DFT results

We ran r²SCAN on Ca2Ni4GeSb3 [P-4m2] and found that its density is 6.68 g/cm³. When Li10PbSi2O10 [C2/m] is calculated with r²SCAN, the density is 3.61 g/cm³.